First-principles data

With hybrid DFT (HSE06), we obtain for interstitial O near the interface of amorphous Al2O3 on bixbyite In2O3(001) (2.7 Å into the amorphous Al2O3 from interface 2, bonded to 1 Al + 1 In + 1 O at charge +2, bonded to 2 Al + 2 In at charge -2) (remark: one site in one model; the defect moves or rebonds away from this site; its depth differs with its charge; this method missed its lab check) an A_iso(17O) of the atom with the highest spin population, q = -1 of -54.6 MHz. Calculations on Ni_{Al} in aluminium nitride (charge -2, spin 1/2, about Cs symmetry, nucleus: Al with 4 N at 1.83 to 1.91 Å, 3.1 Å from the atom with the most spin, mean of 2 alike) with PBEsol on HSE06 geometries (remark: the isotropic part lacks core polarization) yield an isotropic component of the aluminum-27 hyperfine interaction of 6.38 MHz and a b(²⁷Al) = (A∥ − A_iso)/2 of 0.73 MHz. With DFT-PBEsol, we obtain for cubic zinc monosulfide in F-43m (under (111)[11-2] shear, all other stress components relaxed) (remark: the same calculation in r2SCAN missed its lab check; another distortion may set in much earlier) an ideal shear strength τ_max (first peak of true stress vs. strain) of 5.50 GPa. With TASK on r2SCAN geometries, we obtain for Ga_Zn-doped cubic ZnS (F-43m) at 1.56% Zn-site occupancy (4.0×10^20 cm^-3) (neutral dopants arranged periodically, fixed undoped r2SCAN cell, without spin-orbit interaction) (remark: not checked against measurements) a theoretical ε̄_s(maj) − EV of the in-gap Ga s level, majority spin of 2.88 eV, a theoretical bottom of the majority-spin gallium s level in the gap above the valence band edge of 2.75 eV, a theoretical majority-spin Ga s gap-level top, E − E_VBM of 2.91 eV, a filling fraction of the majority-spin Ga s state in the bandgap of 100 % and a Ga weight of the majority-spin Ga s gap level of 41 %.